The defect pair of interstitial nitrogen and off-center chlorine substituting for ruthenium in Ru [P6₃/mmc, No. 194] (pair at 3.52 Å in a cell of 96 lattice sites, no bridging host atoms, 3 Ru in the first shell of Cl, 6 in that of N) was studied in r²SCAN, where its nearest N–Ru separation equals 1.97 Å.